cryolite-type Na3ScF6 (0 0 1) surface, 12.2 Å thin film by HSE06 => specific surface energy 0.4 J m⁻²
Ru3Co2Ni2 in Cm, (010) surface, 3.9 Å film by r2SCAN (remark: doubtful: it includes the strain energy of another functional's geometry) => specific surface energy 2.6 J m⁻²
Mn2GeS4 in Fd-3m, neutral vacant S site, 28-atom cell, μi = μi(pure element) by LDA (remark: doubtful: it includes the strain energy of another functional's geometry) => ΔEf 1.6 eV
vanadium niobium oxide VNbO4 in C2/c, neutral vacant vanadium site, 24-atom simulation cell by LAK => net spin magnetization integrated over the cell 3 μB, largest local spin magnetic moment μ_spin 0.978 μB